{"compound": "Cs2AuTaS4", "space_group": "C2", "method": "r2SCAN+rVV10", "volume [Å^3/atom]": 31.5}
{"compound": "MgPd3HgIn", "space_group": "P4mm", "method": "r²SCAN", "volume [Å^3/atom]": 16.9}